First-principles data

DFT-r2SCAN predicts that CaMgAuGa in C2/m has a mean atoms-in-molecules (AIM) basin volume for Ca of 14.6 Å^3, a mean atoms-in-molecules (AIM) basin volume for Mg of 13.5 Å^3, a mean atoms-in-molecules (AIM) basin volume for Au of 37.3 Å^3 and a mean atoms-in-molecules (AIM) basin volume for Ga of 21.3 Å^3.
DFT-r2SCAN gives MgZn₂TeO₆ in C2/c, monoclinic a mean atoms-in-molecules (AIM) basin volume for Mg of 4.7 Å^3, a mean atoms-in-molecules (AIM) basin volume for Zn of 10.4 Å^3, a mean atoms-in-molecules (AIM) basin volume for Te of 8.5 Å^3 and a mean atoms-in-molecules (AIM) basin volume for O of 13.3 Å^3.
DFT-r2SCAN gives NaSbO3 in Fd-3m a mean atoms-in-molecules (AIM) basin volume for Na of 9.9 Å^3, a mean atoms-in-molecules (AIM) basin volume for Sb of 8.8 Å^3 and a mean atoms-in-molecules (AIM) basin volume for O of 15.5 Å^3.
DFT-r2SCAN predicts that Ni₃Cu in Cmmm, orthorhombic has a mean atoms-in-molecules (AIM) basin volume for Ni of 10.8 Å^3 and a mean atoms-in-molecules (AIM) basin volume for Cu of 10.5 Å^3.
DFT-r2SCAN predicts that phenacite-type Zn₂GeO₄ has a mean atoms-in-molecules (AIM) basin volume for Zn of 10.8 Å^3, a mean atoms-in-molecules (AIM) basin volume for Ge of 7.9 Å^3 and a mean atoms-in-molecules (AIM) basin volume for O of 15.2 Å^3.
DFT-r2SCAN gives Na2(O2)Cl in C2/m a mean atoms-in-molecules (AIM) basin volume for Na of 8.9 Å^3, a mean atoms-in-molecules (AIM) basin volume for Cl of 35.1 Å^3 and a mean atoms-in-molecules (AIM) basin volume for O of 16.0 Å^3.
r2SCAN+rVV10 gives SbSe₂ in C2/m, monoclinic a mean atoms-in-molecules (AIM) basin volume for Sb of 24.1 Å^3 and a mean atoms-in-molecules (AIM) basin volume for Se of 30.5 Å^3.
r2SCAN+U predicts that Sr₅Ca₃CoFe₇O₂₄ in Cm, monoclinic has a mean atoms-in-molecules (AIM) basin volume for Sr of 14.8 Å^3, a mean atoms-in-molecules (AIM) basin volume for Ca of 11.6 Å^3, a mean atoms-in-molecules (AIM) basin volume for Co of 7.0 Å^3, a mean atoms-in-molecules (AIM) basin volume for Fe of 6.6 Å^3 and a mean atoms-in-molecules (AIM) basin volume for O of 11.8 Å^3.
DFT-r2SCAN predicts that Zr₆InSb₂ in P6̄2m, hexagonal has a mean atoms-in-molecules (AIM) basin volume for Zr of 19.0 Å^3, a mean atoms-in-molecules (AIM) basin volume for In of 27.9 Å^3 and a mean atoms-in-molecules (AIM) basin volume for Sb of 32.2 Å^3.
r2SCAN+rVV10 gives Cs₂LiRhCl₆ in P3̄m1, trigonal a mean atoms-in-molecules (AIM) basin volume for Cs of 35.8 Å^3, a mean atoms-in-molecules (AIM) basin volume for Li of 3.4 Å^3, a mean atoms-in-molecules (AIM) basin volume for Rh of 13.2 Å^3 and a mean atoms-in-molecules (AIM) basin volume for Cl of 28.7 Å^3.
r2SCAN+U gives ordered CaW₀.₅Mo₀.₅O₃ in P2₁/c, monoclinic a mean atoms-in-molecules (AIM) basin volume for Ca of 11.5 Å^3, a mean atoms-in-molecules (AIM) basin volume for W of 9.6 Å^3, a mean atoms-in-molecules (AIM) basin volume for Mo of 12.2 Å^3 and a mean atoms-in-molecules (AIM) basin volume for O of 12.8 Å^3.
r2SCAN+rVV10 predicts that La[B(OH)₄](SO₄)·H₂O in P1̄, triclinic has a mean atoms-in-molecules (AIM) basin volume for La of 17.4 Å^3, a mean atoms-in-molecules (AIM) basin volume for H of 1.9 Å^3, a mean atoms-in-molecules (AIM) basin volume for B of 1.2 Å^3, a mean atoms-in-molecules (AIM) basin volume for S of 3.5 Å^3 and a mean atoms-in-molecules (AIM) basin volume for O of 15.8 Å^3.
r2SCAN+rVV10 predicts that SnO in Cmce, orthorhombic has a mean atoms-in-molecules (AIM) basin volume for Sn of 22.2 Å^3 and a mean atoms-in-molecules (AIM) basin volume for O of 13.1 Å^3.
DFT-r2SCAN gives PtAg₅Zn₆ in Immm, orthorhombic a mean atoms-in-molecules (AIM) basin volume for Pt of 20.5 Å^3, a mean atoms-in-molecules (AIM) basin volume for Ag of 17.6 Å^3 and a mean atoms-in-molecules (AIM) basin volume for Zn of 12.5 Å^3.
DFT-r2SCAN gives Zr₂Zn₃In₃ in Pmmm, orthorhombic a mean atoms-in-molecules (AIM) basin volume for Zr of 16.2 Å^3, a mean atoms-in-molecules (AIM) basin volume for Zn of 17.6 Å^3 and a mean atoms-in-molecules (AIM) basin volume for In of 22.3 Å^3.
DFT-r2SCAN gives Zr2Pt9Ga in P4/mmm a mean atoms-in-molecules (AIM) basin volume for Zr of 11.3 Å^3, a mean atoms-in-molecules (AIM) basin volume for Pt of 17.4 Å^3 and a mean atoms-in-molecules (AIM) basin volume for Ga of 10.8 Å^3.
DFT-r2SCAN gives Y₂Pd₃GaAl₄ in P4̄m2, tetragonal a mean atoms-in-molecules (AIM) basin volume for Y of 16.3 Å^3, a mean atoms-in-molecules (AIM) basin volume for Pd of 30.1 Å^3, a mean atoms-in-molecules (AIM) basin volume for Ga of 22.9 Å^3 and a mean atoms-in-molecules (AIM) basin volume for Al of 9.8 Å^3.
DFT-r2SCAN predicts that MoRhIr₂ in Ama2, orthorhombic has a mean atoms-in-molecules (AIM) basin volume for Mo of 11.8 Å^3, a mean atoms-in-molecules (AIM) basin volume for Rh of 13.9 Å^3 and a mean atoms-in-molecules (AIM) basin volume for Ir of 15.6 Å^3.
r2SCAN+rVV10 predicts that La₄GePSe₂ in P2/m, monoclinic has a mean atoms-in-molecules (AIM) basin volume for La of 23.3 Å^3, a mean atoms-in-molecules (AIM) basin volume for Ge of 35.5 Å^3, a mean atoms-in-molecules (AIM) basin volume for P of 33.1 Å^3 and a mean atoms-in-molecules (AIM) basin volume for Se of 34.3 Å^3.
DFT-r2SCAN gives Li₂HgO₂ in I4/mmm, tetragonal a mean atoms-in-molecules (AIM) basin volume for Li of 3.1 Å^3, a mean atoms-in-molecules (AIM) basin volume for Hg of 20.9 Å^3 and a mean atoms-in-molecules (AIM) basin volume for O of 15.3 Å^3.
DFT-r2SCAN gives EuLu₂F₈ in C2/m, monoclinic a mean atoms-in-molecules (AIM) basin volume for Eu of 17.9 Å^3, a mean atoms-in-molecules (AIM) basin volume for Lu of 11.1 Å^3 and a mean atoms-in-molecules (AIM) basin volume for F of 12.5 Å^3.
DFT-r2SCAN gives CsZnAlF₆ in Imma, orthorhombic a mean atoms-in-molecules (AIM) basin volume for Cs of 35.5 Å^3, a mean atoms-in-molecules (AIM) basin volume for Zn of 8.5 Å^3, a mean atoms-in-molecules (AIM) basin volume for Al of 3.0 Å^3 and a mean atoms-in-molecules (AIM) basin volume for F of 13.8 Å^3.
r2SCAN+rVV10 predicts that Cs₂CaCdCl₆ in Fm3̄m, cubic has a mean atoms-in-molecules (AIM) basin volume for Cs of 37.9 Å^3, a mean atoms-in-molecules (AIM) basin volume for Ca of 12.6 Å^3, a mean atoms-in-molecules (AIM) basin volume for Cd of 15.3 Å^3 and a mean atoms-in-molecules (AIM) basin volume for Cl of 32.1 Å^3.
r2SCAN+rVV10 gives Na₂LiGaI₄ in P2/m, monoclinic a mean atoms-in-molecules (AIM) basin volume for Na of 10.2 Å^3, a mean atoms-in-molecules (AIM) basin volume for Li of 4.6 Å^3, a mean atoms-in-molecules (AIM) basin volume for Ga of 23.3 Å^3 and a mean atoms-in-molecules (AIM) basin volume for I of 52.1 Å^3.
DFT-r2SCAN gives YPt₃As in I4mm, tetragonal a mean atoms-in-molecules (AIM) basin volume for Y of 14.8 Å^3, a mean atoms-in-molecules (AIM) basin volume for Pt of 20.3 Å^3 and a mean atoms-in-molecules (AIM) basin volume for As of 15.5 Å^3.
DFT-r2SCAN gives Zr₂Cu₂Sn in Cmmm, orthorhombic a mean atoms-in-molecules (AIM) basin volume for Zr of 15.7 Å^3, a mean atoms-in-molecules (AIM) basin volume for Cu of 16.2 Å^3 and a mean atoms-in-molecules (AIM) basin volume for Sn of 25.9 Å^3.
DFT-r2SCAN gives Sc₅AgZn₄ in P4/mmm, tetragonal a mean atoms-in-molecules (AIM) basin volume for Sc of 12.3 Å^3, a mean atoms-in-molecules (AIM) basin volume for Ag of 27.4 Å^3 and a mean atoms-in-molecules (AIM) basin volume for Zn of 24.7 Å^3.
r2SCAN+rVV10 predicts that Ca₄PuSe₅ in I4/mmm, tetragonal has a mean atoms-in-molecules (AIM) basin volume for Ca of 13.8 Å^3, a mean atoms-in-molecules (AIM) basin volume for Pu of 22.8 Å^3 and a mean atoms-in-molecules (AIM) basin volume for Se of 36.1 Å^3.
DFT-r2SCAN gives La₂ZnSi in P2₁/m, monoclinic a mean atoms-in-molecules (AIM) basin volume for La of 26.7 Å^3, a mean atoms-in-molecules (AIM) basin volume for Zn of 24.3 Å^3 and a mean atoms-in-molecules (AIM) basin volume for Si of 29.6 Å^3.
DFT-r2SCAN predicts that La2Pt4GeP3 in P-4m2 has a mean atoms-in-molecules (AIM) basin volume for La of 20.1 Å^3, a mean atoms-in-molecules (AIM) basin volume for Pt of 20.3 Å^3, a mean atoms-in-molecules (AIM) basin volume for Ge of 14.5 Å^3 and a mean atoms-in-molecules (AIM) basin volume for P of 15.9 Å^3.
DFT-r2SCAN predicts that Ca₆RuO₈ in Fm3̄m, cubic has a mean atoms-in-molecules (AIM) basin volume for Ca of 11.8 Å^3, a mean atoms-in-molecules (AIM) basin volume for Ru of 11.3 Å^3 and a mean atoms-in-molecules (AIM) basin volume for O of 15.8 Å^3.
r2SCAN+rVV10 gives C₁₃H₁₀BrClN₂PdS in P1̄, triclinic a mean atoms-in-molecules (AIM) basin volume for N of 11.7 Å^3, a mean atoms-in-molecules (AIM) basin volume for H of 6.7 Å^3, a mean atoms-in-molecules (AIM) basin volume for Pd of 21.1 Å^3, a mean atoms-in-molecules (AIM) basin volume for C of 10.2 Å^3, a mean atoms-in-molecules (AIM) basin volume for S of 20.2 Å^3 and a mean atoms-in-molecules (AIM) basin volume for Br of 38.0 Å^3.